{"compound": "NbS7SeW3", "space_group": "Cm, No. 8", "system": "arsenic replacing sulfur (site 4 of 7), 1 out of 14", "method": "r2SCAN meta-GGA", "density of states N(E) averaged over approximately EF ± 0.4 eV [states/eV per atom]": 0.280}
{"compound": "Ir8Ti", "space_group": "I4/mmm, No. 139", "system": "(110) surface plane, thickness t = 5.7 Å", "method": "r2SCAN meta-GGA", "density of states N(E) averaged over approximately EF ± 0.2 eV [states/eV per atom]": 1.186}
{"compound": "hcp magnesium", "space_group": "P6_3/mmc, No. 194", "system": "substitutional silver, 1 out of 36", "method": "SevenNet-0 (machine-learned potential)", "substitution energy E_sub [eV]": -0.31}
{"compound": "YIr2P2", "system": "(100) film, about 8 Å thick (on the ordered crystal's own axes)", "method": "HISS", "density of states N(E) averaged over approximately EF ± 0.2 eV [states/eV per atom]": 0.209}
{"compound": "Br6NaRbTe", "space_group": "P312, No. 149", "method": "HSE06 hybrid DFT", "calculated largest eigenvalue gap in the neighborhood of the Fermi level [eV]": 3.357, "calculated energy separation between the highest filled and lowest empty states [eV]": 3.357}
{"compound": "ZrTiCoPd", "system": "(110) film, about 8 Å thick (on the ordered crystal's own axes)", "method": "DFT-LDA", "density of states N(E) averaged over approximately EF ± 0.2 eV [states/eV per atom]": 0.911}
{"compound": "CaIn5Mn", "space_group": "P4/mmm, No. 123", "system": "neutral vacancy on the calcium sublattice, 28-atom supercell, referenced to the pure elements", "method": "DFT (PBEsol)", "formation energy [eV]": 2.09}
{"compound": "CoGa3Zr2", "space_group": "P6_3/mmc, No. 194", "method": "EV93", "density of states N(E) averaged over approximately EF ± 0.4 eV [states/eV per atom]": 0.946}